Calculated properties

- Si on C's site near the interface of nitrided SiO2 on the polar faces of 4H-SiC, 0.7 Å into the 4H-SiC from interface 1, the Si face, (0001), of 4H-SiC against nitrided SiO2, at a site bonded to 4 Si: r²SCAN (remark: one site in one model; includes a wider rearrangement of the stack; its rebonding leaves an atom further out short of a bond; the same calculation in HSE06 missed its lab check) effective correlation energy U_eff at charge state +2 0.69 eV